DFT results

At the r2SCAN on r2SCAN+rVV10 geometries level, intact adsorbed AlMe2Cl on amorphous SiO2 with 4.1 OH per nm² (coverage 0.69 per nm²) (remark: one small patch, and a learned potential made the glass; the surface is metastable, as it has a lower form) shows an E_vac(with adsorbate) − E_vac(without adsorbate) of 0.47 eV. According to r2SCAN meta-GGA, an H atom (neighbours Zn at 1.74 Å (which has 4 O), In at 2.12 Å (4 O); nearest O at 2.25 and 2.40 Å; H at 2.13 Å) with the most spin in its sphere at an O vacancy holding two H (charge +1; as two H on metals; the missing O was bonded to 2 In, 1 Ga and 1 Zn; nearest metals In at 2.1 Å, Zn at 2.2 Å, Ga at 2.3 Å, In at 2.7 Å and Zn at 3.1 Å) in InGaZnO4 with an amorphous structure (remark: a learned potential made the glass; the structure isn't a minimum in HSE06; this form is never the stable one in HSE06) has a ¹H isotropic hyperfine parameter a of 861 MHz, a smallest-magnitude eigenvalue of the ¹H hyperfine matrix of 858 MHz, a ¹H hyperfine interaction along the principal axis of second-strongest coupling of 860 MHz and a principal value of A(¹H) with the largest magnitude of 865 MHz.